Ag16Hg8Ge7WS32 [P1]; r²SCAN; volume: 23.3 Å³/atom
KCd(OCN)3 [Pnma]; r2SCAN+rVV10; volume: 14.9 Å³/atom
Hf2Pb [I4/mcm]; r²SCAN; volume: 23.0 Å³/atom
LiMgPd2Al2 [P-3m1]; r²SCAN; volume: 14.6 Å³/atom
CdZnSb2 [P212121]; r²SCAN; volume: 26.9 Å³/atom
Ca2Hg7 [P-3m1]; r²SCAN; volume: 24.5 Å³/atom
Ca3ZnV4(PO4)8 [C2/m]; r2SCAN+U; volume: 11.7 Å³/atom
LiYSiO4 [P21/c]; HSE; volume: 11.8 Å³/atom